Compound & Space group & Theory & Remark & Bulk/shear modulus ratio & Longitudinal speed of sound [km s⁻¹] & Transverse wave speed cT [km s⁻¹] & Average acoustic velocity [km s⁻¹] & Debye temperature [K] & Amorphous limit of the lattice thermal conductivity [W/m-K] \\
\hline
α-Ca3Al2N4 & - & DFT (r2SCAN) & - & 1.50 & 8.25 & 4.90 & 5.43 & 677 & 1.8 \\
TbHg3 & P63/mmc, #194 & DFT (r2SCAN) & metallic, and in good metals electrons carry most of the heat & 3.61 & 2.68 & 1.21 & 1.36 & 142 & 0.35 \\